Simulation summary

transition-state theory on ωB97M-V//r²SCAN+rVV10 predicts that PCl3 adsorbed on SiOCH, modeled as methylated amorphous SiO2 with 2.8 Si-CH3 and 1.4 OH per nm² (1.45 nm² cell) (remark: not checked against measurements; one patch of a glass that a learned potential made; the slab may have a lower form) has a Arrhenius activation energy of molecular desorption (250 °C) of 0.46 eV, a log10 of the rate constant of molecular desorption in s⁻¹ (150 °C) of 10.6, a log10 of the rate constant of molecular desorption in s⁻¹ (250 °C) of 11.7, a log10 of the rate constant of molecular desorption in s⁻¹ (350 °C) of 12.4 and a log10 of the rate constant of molecular desorption in s⁻¹ (450 °C) of 12.8.